Formula, Space group, Case, Method, Remark, Result
alpha-Al2O3, R-3c, "La on Al's site next to Zr on Al's site, charge +2, spin 1/2, about C1 symmetry, nucleus: O with 4 Al at 1.83 to 1.97 Å, 2.73 Å from the atom with the most spin", PBEsol on HSE06 geometries, -, isotropic ¹⁷O HFCC -2.54 MHz; anisotropic part b of the ¹⁷O hyperfine interaction (A∥ = a_iso + 2b) -5.83 MHz; eQV_zz/h at the ¹⁷O nucleus 1.90 MHz; N↑ − N↓ in the atom's Voronoi cell 0.035 electrons
gas-phase reaction IrCl3 → IrCl2 + Cl, -, -, a collision-limit estimate on PBE0-D3(BJ) with Lindemann falloff, not checked against measurements; spin-orbit coupling is treated only roughly, "lg(k_upper / s⁻¹) at 300 °C, 100 Pa of N2 -9.9"
a shorted capacitor of polar (Pca21) Hf0.5Zr0.5O2 (001) between Ti-ended TiN(111) electrodes, -, "8 cation planes thick, ordered alloy, rock-salt TiN strained to fit the film, single domain, polarization counted from cubic fluorite, with Ga in place of all the outermost cations and 1/2 O removed for each outermost cation at its top interface, polarized toward the top interface", r²SCAN+rVV10, not checked against measurements; an interface reacted, zero-field P_z of the mid-film structure (cubic fluorite reference) 59.9 μC/cm²; D at the film center 61.4 μC/cm²; out-of-plane strain at the film center relative to bulk with the same in-plane lattice parameters -0.2 %
GaN, -, "Mo_i, charge +1, spin 1/2, about C3v symmetry, nucleus: Mo with 6 N at 2.25 to 2.36 Å and 6 Ga at 2.30 to 2.69 Å, part of the defect and with the most spin", PBEsol on HSE06 geometries, not checked against measurements, ⁹⁵Mo quadrupolar coupling constant C_Q -4.17 MHz
"ZrO2(001) (monoclinic, clean surface)", -, "ordered monolayer of the phosphonic acid C4H11O3P (R-PO(OH)2 → RPO3H* + H*, R = butyl, H* on a surface anion), coverage 3.73 molecules nm⁻², 1 per surface cell", r²SCAN+rVV10 on rev-vdW-DF2 geometries, this kind of calculation missed its lab check; such changes were mostly too negative; the surface may rebuild to a lower form, Φ_coated − Φ_uncoated (step in E_vac at zero band bending) -1.27 eV
"Si(111), with one OH on each top Si atom", -, "ordered monolayer of the aminosilane C22H49NSi (O-H* + R-SiMe2(NMe2) → O-SiMe2R* + HNMe2, R = octadecyl), 2.23 molecules per nm², 2 per cell", r²SCAN+rVV10 on rev-vdW-DF2 geometries, this kind of calculation missed its lab check; such changes were mostly too negative, Φ_coated − Φ_uncoated (step in E_vac at zero band bending) -0.28 eV
"loss of a C atom from CH2C* to the Al/Ru-terminated RuAl(110) surface, leaving CH2* + C*", -, -, optB88-vdW//rev-vdW-DF2, not checked against measurements, energy of reaction with all species adsorbed separately 0.20 eV
AlN, -, "nearest-neighbor Hf_Al–V_Al pair, charge 0, spin 1, about Cs symmetry, nucleus: Hf with 5 N at 1.95 to 2.60 Å, part of the defect, 4.3 Å from the atom with the most spin", DD-PBE0 on HSE06 geometries, the isotropic part lacks core polarization, Hf-177 isotropic HFCC -0.95 MHz; ¹⁷⁷Hf anisotropic hyperfine parameter b (A∥ = a + 2b) 0.27 MHz
interfacial Zr in a coherent heterostructure of Cu(111) and two h-BN layers, -, "on the most loosely packed Cu site, 0.66 nm²/solute, 1:1 matched surface cells, rotated 0°, BN strained by 0.7%/0.7%", r²SCAN+rVV10, "not checked against measurements; an idealized interface, with no sites tried inside the BN", E_seg relative to a substitutional site in bulk Cu (negative if bound) -0.59 eV
aqueous [Mn(H2PO4)(OH)(H2O)4]⁺, -, "octahedral, quintet, ligand bound by 1 phosphoryl O, protonated at phosphoryl O ×2; ligand, in any protonation state: phosphate", ωB97M-V/SMD//B3LYP-D4 with no outer waters, -, bond order (Wiberg) between Mn and the ligand phosphoryl O 0.38; WBI(Mn–OH) 0.73; smallest Mn–O(water) Wiberg bond index (WBI) 0.15; WBI_max(Mn–OH₂) 0.27
polar orthorhombic (Pca21) Hf0.5Zr0.5O2 with La on 6.25% of the cation sites and Cl on 3.12% of the anion sites, -, "σ = 0, Hf15Zr15La2O62Cl2 SQS (one configuration), monodomain, direction 1 = longest axis, direction 3 = +P defined from the fluorite structure", PBEsol, not checked against measurements, e33 piezoelectric coefficient -1.43 C/m2; e31 piezoelectric coefficient -1.54 C/m2; e32 piezoelectric coefficient -1.68 C/m2; e15 piezoelectric coefficient -0.22 C/m2; e24 piezoelectric coefficient 0.65 C/m2
a-In-Zn-O (cation ratio In:Zn = 1:2), -, "O atom (bonded to 1 In and 3 Zn; 3.06 Å from the defect) at an O vacancy holding one H (charge -1; as H on metal; the missing O was bonded to 4 Zn; nearest metals Zn at 1.7 Å, Zn at 1.8 Å, Zn at 2.3 Å, Zn at 3.2 Å and Zn at 3.4 Å)", r2SCAN, "not checked against measurements; a learned potential made the glass; it may ionize in a larger cell; metals trap two of the electrons, and in HSE06 such forms are almost never as stable as charge +1; includes a lasting rearrangement of the glass; without the cell's charged background, about 0.2 eV higher per unit of positive charge; with the core hole its sign may differ", "initial-state chemical shift of the O 1s binding energy from its mean in the defect-free film -0.22 eV; initial-state contribution to the O 1s binding energy shift, referenced to the same atom with no defect present 0.17 eV"